DFT results

[HSE06 hybrid DFT] intermetallic Be12Mo in I4/mmm, no. 139, neutral beryllium vacancy (VBe) (12-fold site), 52-atom cell: electronic density of states near the Fermi level (within about 0.4 eV) = 0.136 states/eV per atom
[HSE06 hybrid DFT] Ga4NP2Sb in Pmm2, no. 25, selenium replacing antimony (SeSb), 1 in 4: electronic density of states near the Fermi level (within about 0.4 eV) = 0.106 states/eV per atom
[TPSS] ScCoSn4 in Fmmm: electronic density of states near the Fermi level (within about 0.4 eV) = 0.540 states/eV per atom
[BLYP] YZr3Cu2 in P4mm: electronic density of states near the Fermi level (within about 0.4 eV) = 0.874 states/eV per atom
[r²SCAN+SOC] La4SbTe7 in P-4m2, I substituting for Te (site 2 of 5), 1 in 14: electronic density of states near the Fermi level (within about 0.4 eV) = 0.195 states/eV per atom
[HISS] Cr23C6 in Fm-3m: electronic density of states near the Fermi level (within about 0.4 eV) = 0.430 states/eV per atom
[HSE06+D3(BJ)] HfTi4Se8Te2 in P-3m1, no. 164, neutral interstitial titanium (Ti_i), 45-atom cell: electronic density of states near the Fermi level (within about 0.4 eV) = 0.289 states/eV per atom
[GGA-PBEsol] La2Fe2GeSi in P4mm, no. 99, aluminum replacing silicon (AlSi), 1 in 4: electronic density of states near the Fermi level (within about 0.4 eV) = 0.964 states/eV per atom
[rVV10] SnPt3S3Se5 in Pm, no. 6: electronic density of states near the Fermi level (within about 0.4 eV) = 0.182 states/eV per atom
[r²SCAN-L] Y2Pt2Pd4B in I4/mmm, Ti substituting for Y, 12.5% Ti: electronic density of states near the Fermi level (within about 0.4 eV) = 0.497 states/eV per atom
[GGA-PBEsol] AuCu3 in Pmmm, neutral Cu vacancy (next to 2 Au and 10 Cu), 32-atom cell: electronic density of states near the Fermi level (within about 0.4 eV) = 0.299 states/eV per atom
[r2SCAN meta-GGA] intermetallic PuIn3 in Pm-3m, no. 221, neutral indium vacancy (VIn), 32-atom cell: electronic density of states near the Fermi level (within about 0.4 eV) = 0.975 states/eV per atom, total spin magnetic moment of the cell = 0.000 μB, maximum local spin moment = 5.429 μB
[GGA-PBEsol] calcium rhodium nickel boride Ca2Rh4NiB4 in Fmmm, no. 69: electronic density of states near the Fermi level (within about 0.4 eV) = 0.189 states/eV per atom
[r²SCAN+SOC] La2AsTe in R-3m, no. 166: electronic density of states near the Fermi level (within about 0.4 eV) = 0.425 states/eV per atom
[GGA-PBEsol] intermetallic HfNbIn in I4mm, no. 107, neutral indium vacancy (VIn), 27-atom cell: electronic density of states near the Fermi level (within about 0.4 eV) = 0.895 states/eV per atom
[r²SCAN+SOC] intermetallic MgZrPdCu in F-43m, no. 216, neutral zirconium vacancy (VZr), 32-atom cell: electronic density of states near the Fermi level (within about 0.4 eV) = 0.610 states/eV per atom